Calculations on silver substituting for gallium (AgGa) in zinc-blende GaP [No. 216] (M_tot = 2 μ_B at q = 0, M_tot = 1 μ_B at q = -1) with DD-r2SCAN (remark: the spin is unsure; such values missed their lab check) yield a luminescence band width at 0 K for capture of an electron by the defect with charge 0 of 0.13 eV and a free-to-bound emission linewidth at 0 K (hole capture in charge state -1) of 0.12 eV.
With r2SCAN, we obtain for Ge on Si's site next to interstitial H in β-Si3N4 [P63/m] (net spin 1 μB at charge -2 and 0 μB at charge -3, in a metastable form at charge -3) (remark: it has rearranged away from the named sites; one charge is never the lowest (negative U); the pair isn't bound at some charges; one charge would lose its carrier to a band; such values missed their lab check) a free-to-bound emission linewidth at 0 K (hole capture in charge state -3) of 0.59 eV.
With HISS, we obtain for substitutional magnesium (MgC) in cubic diamond (C) (M_tot = 2 μ_B at q = 0, M_tot = 1 μ_B at q = -1) (remark: such values missed their lab check) a luminescence band width at 0 K for capture of an electron by the defect with charge 0 of 0.30 eV and a free-to-bound emission linewidth at 0 K (hole capture in charge state -1) of 0.28 eV.
Calculations on Sn on Si's site next to interstitial F in diamond cubic Si [Fd-3m] (net spin 1 μB at charge 0 and 0 μB at charge -1, in a metastable form at charge 0) with DD-r2SCAN (remark: one charge is never the lowest (negative U); such values missed their lab check) yield a luminescence band width at 0 K for capture of an electron by the defect with charge 0 of 0.16 eV.
Calculations on Ca on Al's site next to a vacancy of Al in wurtzite AlN [P63mc] (net spin 2 μB at charge +2 and 1 μB at charge +1) with r2SCAN (remark: the same atoms are lower as another defect; such values missed their lab check) yield a luminescence band width at 0 K for capture of an electron by the defect with charge +2 of 0.46 eV.
With HISS, we obtain for lead substituting for gallium (PbGa) in β-Ga2O3 [No. 12] (Ga site with O coordination number 6 and average bond distance 2.00 Å, supercell moment 0 μB for charge +1, 1 μB for charge 0) (remark: one charge is never the lowest (negative U); the host also self-traps holes; such values missed their lab check) a free-to-bound emission linewidth at 0 K (hole capture in charge state 0) of 0.60 eV.
With HSE06, we obtain for nitrogen substituting for oxygen (NO) in hafnon (HfSiO4) (spin-polarized, total moment 2 μB at charge state +3 and 1 μB at charge state +2, not the lowest-energy structure but a metastable one at charge state +2) (remark: one charge is never the lowest (negative U); the same atoms are lower as another defect; the spin is unsure; such values missed their lab check) a luminescence band width at 0 K for capture of an electron by the defect with charge +3 of 0.64 eV.
With DD-r2SCAN, we obtain for a defect pair of germanium substituting for silicon and interstitial hydrogen (Ge_Si–H_i) in alpha-quartz SiO2 (M_tot = 1 μ_B at q = 0, M_tot = 0 μ_B at q = -1) (remark: it has rearranged away from the named sites; one charge is never the lowest (negative U); such values missed their lab check) a luminescence band width at 0 K for capture of an electron by the defect with charge 0 of 0.57 eV and a free-to-bound emission linewidth at 0 K (hole capture in charge state -1) of 0.57 eV.